Computed values

a shorted capacitor of wurtzite Al0.67Sc0.33N (0001) on Pt(111) and under Zr-ended ZrN(111), 8 cation planes thick, ordered alloy with zigzag chains of the rarer cation, fcc Pt and rock-salt ZrN strained to fit the film, abrupt single-domain model, polarized away from the top interface by TASK on r²SCAN+rVV10 geometries (remark: not checked against measurements) => out-of-plane electric field in the film (negative if it opposes the polarization) 8.4 MV/cm
AlSb [F-43m], Rh on Al's site, in the growth that favours it most, with chemical potentials relative to the elements of -1.83 eV for Rh and -0.48 eV for Al by r²SCAN+rVV10 with HSE06 band edges (remark: not checked against measurements) => formation energy with Fermi level in mid gap 3.35 eV
substitutional Mo on the Al site at the Al3Sc(111)/Ru(0001) coincidence interface, areal solute density 1/0.87 nm⁻², commensurate 3:13 surface cells, θ = 16.1°, ε(Ru) = 2.7%, 2.7% by PBEsol (remark: the same calculation in r2SCAN missed its lab check; an idealized interface, with no sites tried inside the Ru; the conductor would break within itself first) => Rice-Wang change in the work of separation per solute atom (negative if embrittling) (solute on the Al3Sc fracture surface) 0.29 eV
hydroxyl-covered monoclinic ZrO2(-111) with a bridging OH density of 4.5 × 10¹⁴ cm⁻², C atom (in C12H33HfN4; bonded to 3 H and N; one of 4 alike) of reacted Hf(NEtMe)4 (turned into C12H33HfN4 (with H from the slab, on O and Zr)), areal coverage of 0.75 per square nanometer by PBEsol ΔSCF on r²SCAN+rVV10 geometries (remark: not checked against measurements; other products may be lower) => core-level C 1s binding-energy shift (relative to C bonded to 3 H and N in gaseous Hf(NEtMe)4, a mean over 4 such atoms) -0.53 eV